DFT results

Sb3O4F7 (P21/m) was studied in r2SCAN+rVV10, where its formation energy from the elements equals -2.05 eV/atom.
Bi2 In4 Sn1 Te1 (No. 8) was studied in r2SCAN+rVV10, where its formation energy from the elements equals -0.07 eV/atom.